{"formula": "α-cristobalite SiO2(101) with 4.9 single silanols per nm²", "case": "band of the antisymmetric Mo-Cl stretch of Cl bonded to Mo (the higher in wavenumber of 2 such; one mode per cell) at the reacting site before the step O-MoCl4* + AlMe3 → O-MoMeCl3* + AlMe2Cl (earlier: MoCl5 binds at O-H and loses Cl as HCl), 1.6 nm² cell", "xc": "PBEsol", "remark": "not checked against measurements", "infrared band strength per cell for out-of-plane polarisation [km/mol]": 0.2}